{"formula": "α-quartz SiO2", "sg": "P3221", "case": "F on O's site next to a vacancy of Si, charge +1", "xc": "DFT-r2SCAN", "net Bader charge of one oxygen atom located 2.3 Å from the centre of the defect [e]": -0.04, "Bader charge on a single O atom at 2.7 Å from the defect centre, the lower of 2 distinct values there [e]": -0.82, "q_Bader(O) for one atom 2.7 Å from the defect center (higher of 2 distinct values at this distance) [e]": -0.76, "net Bader charge of one oxygen atom located 2.8 Å from the centre of the defect [e]": -1.60, "net Bader charge of one silicon atom located 3.0 Å from the centre of the defect [e]": 3.21, "net Bader charge of one oxygen atom located 3.0 Å from the centre of the defect [e]": -1.60}
{"formula": "bare monoclinic-phase HfO2 (-111) substrate", "case": "surface O atom (bonded to 3 Hf; 0.5 Å below the surface's top heavy atom; one of 6 alike)", "xc": "r2SCAN on r2SCAN+rVV10 geometries", "ground-state Bader charge of O [e]": -1.32, "final-state Bader charge of O, including the core-hole charge [e]": -0.79, "peak-to-peak variation of the initial-state oxygen 1s shift among like atoms [eV]": 0.06}
{"formula": "α-Al2O3 (0001) (hydroxylated, bridging OH: 15.3 nm⁻²)", "case": "surface O atom (bonded to 2 Al, and to Al of the adsorbate; accepting an H bond from O; 0.1 Å above the adsorbate-free surface's top heavy atom) beside the adsorbed product of the step O-SiMe3* + Al2Me6 → O-Al2Me5* + SiMe4 (earlier: SiMe3(NMe2) binds at O-H and loses NMe2 as HNMe2), coverage 0.73 per nm²", "xc": "r2SCAN on r2SCAN+rVV10 geometries", "remark": "the product may have lower forms", "ground-state Bader charge of O [e]": -1.65, "final-state Bader charge of O, including the core-hole charge [e]": -0.94}
{"formula": "InGaZnO4", "sg": "P2/m, No. 10", "case": "pair made of Hf replacing In and interstitial O, Ga and Zn ordered in rows, charge -1, on the O site with 1 Zn at 1.98 Å and 3 In at 2.15 to 2.17 Å and the In site with 6 O at 2.15 to 2.21 Å", "xc": "DFT-r2SCAN", "average partial charge from Bader analysis of 2 oxygen atoms 1.3 Å away from the defect center [e]": -1.27, "net Bader charge of one zinc atom located 2.0 Å from the centre of the defect [e]": 1.36, "average partial charge from Bader analysis of 2 indium atoms 2.6 Å away from the defect center [e]": 1.90, "net Bader charge of one oxygen atom located 2.6 Å from the centre of the defect [e]": -1.32, "average partial charge from Bader analysis of 2 oxygen atoms 2.7 Å away from the defect center [e]": -1.31, "average partial charge from Bader analysis of 2 oxygen atoms 2.8 Å away from the defect center [e]": -1.32}